crystal & functional & remark & result \\
\hline
a-Al-Bi-Ta-O (cation ratio Al:Bi:Ta = 57:37:6) & r²SCAN with HSE06's shift & a learned potential made the glass & calculated Tauc bandgap E$_{g}$ 3.77 eV; refractive index at 633 nm 2.017 \\
amorphous Si89Ca11 oxynitride with 59% N & r²SCAN with HSE06's shift & a learned potential made the glass & calculated Tauc bandgap E$_{g}$ 4.80 eV; refractive index at 633 nm 1.837 \\
amorphous Si28Sr26Al23Zr23 oxynitride with 44% N & r2SCAN & a learned potential made the glass & DC dielectric constant 12.7 \\
a-Al$_{22}$La$_{11.9}$Hf$_{8.5}$O$_{37.5}$N$_{20.2}$ & r2SCAN & a learned potential made the glass & DC dielectric constant 17.1 \\
a-Zr-Hf-Nb-O (cation ratio Zr:Hf:Nb = 57:33:10) & r2SCAN & a learned potential made the glass & DC dielectric constant 21.6 \\
amorphous Bi63W37 oxide & r²SCAN+rVV10 & a learned potential made the glass & volumetric mass density 7.712 g/cc; Young's modulus of elasticity 43.3 GPa; avg. CN of cations 5.44; avg. bond length 2.149 angstrom; E$_{form}$ -1.83 eV/atom \\
amorphous silicon-tellurium-selenium (45 at.% Si, 19 at.% Te and 36 at.% Se) & r²SCAN+rVV10 & a learned potential made the glass & volumetric mass density 3.548 g/cc; Young's modulus of elasticity 24.8 GPa; mean coordination 2.90; avg. bond length 2.377 angstrom; E$_{form}$ -0.166 eV/atom \\
a-Al$_{27.4}$Hf$_{4.4}$La$_{4.4}$Si$_{4}$O$_{49.5}$N$_{10.1}$ & r²SCAN+rVV10 & a learned potential made the glass & volumetric mass density 4.411 g/cc; Young's modulus of elasticity 136 GPa; avg. CN of cations 4.78; avg. bond length 1.959 angstrom; E$_{form}$ -2.96 eV/atom \\